Computed values

## kyanite (Al2SiO5), ε_biax = -3.6% in the (100) plane, all other strains zero
r²SCAN results
mean electron effective mass: 0.44 electron masses